First-principles data

monoclinic HfO2 [P21/c], Sn on Hf's site next to Sr on Hf's site, charge -1, spin 1/2, about C1 symmetry, nucleus: O with 1 Sn at 1.99 Å, 1 Hf at 2.08 Å, 1 O at 2.12 Å and 1 Sr at 2.44 Å, 2.12 Å from the atom with the most spin
functional: PBEsol on HSE06 geometries
remark: this charge is never the stable one
¹⁷O hyperfine coupling (Axx + Ayy + Azz)/3: -38.9 MHz
anisotropic part b of the ¹⁷O hyperfine interaction (A∥ = a_iso + 2b): -65.5 MHz
¹⁷O quadrupolar coupling constant CQ: 6.10 MHz
net unpaired spin inside the atomic Voronoi polyhedron: 0.416 electrons